| Crystal | Symmetry | Method | Result |
|---|---|---|---|
| SrGa2Te4 | No. 66 | r²SCAN+rVV10 | bulk elastic modulus 28 GPa |
| C12H8O10P2W2 | No. 2 | r²SCAN+rVV10 | EFG V_zz (W) 13.3 ×10²¹ V/m²; (V_xx − V_yy)/V_zz at the W site 0.16; EFG V_zz (P) -7.47 ×10²¹ V/m²; (V_xx − V_yy)/V_zz at the P site 0.33 |